Crystal; Space group; System; Method; Density of states within about 0.4 eV of the Fermi level [states/eV per atom]
TiTa2NbO8; C2/m, no. 12; -; PBEsol+U; 0.439
HgBa2CuO4; P4/mmm; -; PBEsol; 0.108
ZrTaN2; P-6m2; neutral C interstitial, 36-atom cell; SCAN; 0.330
Nb2Cr2CN; P4mm, no. 99; substitutional O on the N site, on 1 of 4 sublattice sites; r²SCAN; 0.416